First-principles data

compound	system	theory	Ru charge in Knizia's intrinsic atomic orbital scheme [e]	mean intrinsic atomic orbital charge per acetate ligand [e]	⟨q$_{IAO}$⟩ of the H₂O ligands [e]	IAO partial charge of the most positively charged hydrogen atom [e]	net spin population (α − β) on Ru
aqueous [Ru(C2H3O2)3(H2O)3]	octahedral, doublet, ligand bound by 3 carboxyl O; ligand, in any protonation state: acetate	ωB97M-V/SMD//B3LYP-D4 with no outer waters	1.35	-0.56	0.11	0.431	0.92